First-principles data

| Formula | Space group | Theory | Result |
|---|---|---|---|
| strontium rhodium gallium germanide Sr₂Rh₄GaGe₃ | P4̄m2 | r2SCAN meta-GGA | interband ε_2 at 0.5 eV 80; interband ε_2 at 0.75 eV 56; interband ε_2 at 1 eV 37; interband ε_2 at 1.25 eV 27; interband ε_2 at 1.5 eV 23; interband ε_2 at 2 eV 13 |
| nickel cadmium phosphide Ni₄CdP₃ | Imm2 | r2SCAN meta-GGA | interband ε_2 at 3 eV 12; interband ε_2 at 5 eV 9.7 |
| BaLa₂Zn₃ intermetallic | P4/mmm | r2SCAN meta-GGA | interband ε_2 at 0.5 eV 57; interband ε_2 at 0.75 eV 44; interband ε_2 at 1 eV 29; interband ε_2 at 1.25 eV 26; interband ε_2 at 1.5 eV 23; interband ε_2 at 2 eV 18 |
| Ba2AuAl | R3m | r2SCAN+rVV10 | interband ε_2 at 0.5 eV 33; interband ε_2 at 0.75 eV 34; interband ε_2 at 1 eV 35; interband ε_2 at 1.25 eV 28; interband ε_2 at 1.5 eV 18; interband ε_2 at 2 eV 7.5 |
| Ca₂YGa₆ intermetallic | P6/mmm | r2SCAN meta-GGA | interband ε_2 at 0.5 eV 35; interband ε_2 at 0.75 eV 18; interband ε_2 at 1 eV 15; interband ε_2 at 1.25 eV 18; interband ε_2 at 1.5 eV 22; interband ε_2 at 2 eV 20 |
| Sr2PtSn3 | Fmmm | r2SCAN meta-GGA | interband ε_2 at 0.5 eV 31; interband ε_2 at 0.75 eV 23; interband ε_2 at 1 eV 18; interband ε_2 at 1.25 eV 12; interband ε_2 at 1.5 eV 12; interband ε_2 at 2 eV 19 |
| Sr2PdCu6Si | R-3m | r2SCAN meta-GGA | interband ε_2 at 3 eV 6.7; interband ε_2 at 5 eV 4.5 |
| Sr3Ag2Ga9 | Immm | r2SCAN meta-GGA | interband ε_2 at 0.5 eV 60; interband ε_2 at 0.75 eV 46; interband ε_2 at 1 eV 33; interband ε_2 at 1.25 eV 31; interband ε_2 at 1.5 eV 33; interband ε_2 at 2 eV 28 |
| La₂AuZn₃ intermetallic | Fmmm | r2SCAN meta-GGA | interband ε_2 at 0.5 eV 83; interband ε_2 at 0.75 eV 48; interband ε_2 at 1 eV 38; interband ε_2 at 1.25 eV 32; interband ε_2 at 1.5 eV 26; interband ε_2 at 2 eV 13 |
| MnNi₄Pt intermetallic | F4̄3m | r2SCAN meta-GGA | interband ε_2 at 3 eV 16; interband ε_2 at 5 eV 4.6 |
| palladium gold telluride Pd₂AuTe₄ | C2/m | r2SCAN+rVV10 | interband ε_2 at 0.5 eV 97; interband ε_2 at 0.75 eV 58; interband ε_2 at 1 eV 41; interband ε_2 at 1.25 eV 40; interband ε_2 at 1.5 eV 30; interband ε_2 at 2 eV 15 |
| C15 ScAl₂ | Fd3̄m | r2SCAN meta-GGA | interband ε_2 at 0.5 eV 49; interband ε_2 at 0.75 eV 20; interband ε_2 at 1 eV 21; interband ε_2 at 1.25 eV 27; interband ε_2 at 1.5 eV 34; interband ε_2 at 2 eV 39 |
| zirconium nickel germanide Zr₃Ni₄Ge₄ | Immm | r2SCAN meta-GGA | interband ε_2 at 3 eV 14; interband ε_2 at 5 eV 12 |
| TaPt3Al2 | P4/mmm | r2SCAN meta-GGA | interband ε_2 at 3 eV 12; interband ε_2 at 5 eV 7.6 |
| SrMg₃Ir intermetallic | P4/nmm | r2SCAN meta-GGA | interband ε_2 at 3 eV 12; interband ε_2 at 5 eV 3.9 |
| NbRuRhGa intermetallic | I4̄m2 | r2SCAN meta-GGA | interband ε_2 at 0.5 eV 8.1; interband ε_2 at 0.75 eV 11; interband ε_2 at 1 eV 13; interband ε_2 at 1.25 eV 15; interband ε_2 at 1.5 eV 20; interband ε_2 at 2 eV 25 |
| gold antimonide Au₇Sb | C2/m | r2SCAN meta-GGA | interband ε_2 at 0.5 eV 80; interband ε_2 at 0.75 eV 69; interband ε_2 at 1 eV 58; interband ε_2 at 1.25 eV 35; interband ε_2 at 1.5 eV 25; interband ε_2 at 2 eV 16 |
| ScZrW₄ intermetallic | F4̄3m | r2SCAN meta-GGA | interband ε_2 at 3 eV 18; interband ε_2 at 5 eV 12 |
| SrCoSi2 | Cmcm | r2SCAN meta-GGA | interband ε_2 at 0.5 eV 34; interband ε_2 at 0.75 eV 34; interband ε_2 at 1 eV 23; interband ε_2 at 1.25 eV 21; interband ε_2 at 1.5 eV 15; interband ε_2 at 2 eV 9.3 |
| nickel iridium palladium silicide Ni₂IrPdSi₂ | P4mm | r2SCAN meta-GGA | interband ε_2 at 3 eV 15; interband ε_2 at 5 eV 10 |
| ordered Zr₃In₀.₅Ga₀.₅ | Pm3̄ | r2SCAN meta-GGA | interband ε_2 at 0.5 eV 112; interband ε_2 at 0.75 eV 75; interband ε_2 at 1 eV 47; interband ε_2 at 1.25 eV 44; interband ε_2 at 1.5 eV 29; interband ε_2 at 2 eV 22 |
| Ti4ZnPN2 | P-6m2 | r2SCAN meta-GGA | interband ε_2 at 0.5 eV 60; interband ε_2 at 0.75 eV 54; interband ε_2 at 1 eV 44; interband ε_2 at 1.25 eV 29; interband ε_2 at 1.5 eV 24; interband ε_2 at 2 eV 19 |
| Ba₂PdZn₃Sn₄ intermetallic | P4̄m2 | r2SCAN meta-GGA | interband ε_2 at 3 eV 13; interband ε_2 at 5 eV 7.0 |
| SrLaIn₆ intermetallic | Pmm2 | r2SCAN meta-GGA | interband ε_2 at 3 eV 15; interband ε_2 at 5 eV 3.8 |
| Ir₅In₃ intermetallic | Cmmm | r2SCAN meta-GGA | interband ε_2 at 3 eV 13; interband ε_2 at 5 eV 7.5 |
| La2Pt2Te | P4/mbm | r2SCAN+rVV10 | interband ε_2 at 3 eV 16; interband ε_2 at 5 eV 9.4 |
| CuAgZnGa intermetallic | F4̄3m | r2SCAN meta-GGA | interband ε_2 at 0.5 eV 29; interband ε_2 at 0.75 eV 11; interband ε_2 at 1 eV 5.7; interband ε_2 at 1.25 eV 10; interband ε_2 at 1.5 eV 30; interband ε_2 at 2 eV 25 |
| ordered CsCd₀.₅Zn₀.₅Sb | Ibam | r2SCAN+rVV10 | interband ε_2 at 0.5 eV 0.19; interband ε_2 at 0.75 eV 0.84; interband ε_2 at 1 eV 0.98; interband ε_2 at 1.25 eV 1.1; interband ε_2 at 1.5 eV 2.9; interband ε_2 at 2 eV 4.5 |
| Ba2Ag5Ga4 | Fmmm | r2SCAN meta-GGA | interband ε_2 at 3 eV 9.7; interband ε_2 at 5 eV 4.3 |
| MgTi₂Ir₂CuAl₂ | P4̄m2 | r2SCAN meta-GGA | interband ε_2 at 0.5 eV 14; interband ε_2 at 0.75 eV 5.0; interband ε_2 at 1 eV 3.6; interband ε_2 at 1.25 eV 6.0; interband ε_2 at 1.5 eV 15; interband ε_2 at 2 eV 27 |
| La₃Cu₃Zn₈ intermetallic | Immm | r2SCAN meta-GGA | interband ε_2 at 0.5 eV 97; interband ε_2 at 0.75 eV 78; interband ε_2 at 1 eV 52; interband ε_2 at 1.25 eV 32; interband ε_2 at 1.5 eV 25; interband ε_2 at 2 eV 19 |
| BaSrIr2N2 | P-4m2 | r2SCAN meta-GGA | interband ε_2 at 0.5 eV 17; interband ε_2 at 0.75 eV 9.7; interband ε_2 at 1 eV 7.8; interband ε_2 at 1.25 eV 10; interband ε_2 at 1.5 eV 10; interband ε_2 at 2 eV 4.0 |